Calculated properties

When the (0001) trigonal magnesium metaniobate surface in P-3, no. 147 is calculated with r²SCAN, the ionization energy is 8.74 eV.
When the (11-1) surface of LuBiO4 in P2/c is calculated with r²SCAN, the ionization energy is 6.17 eV.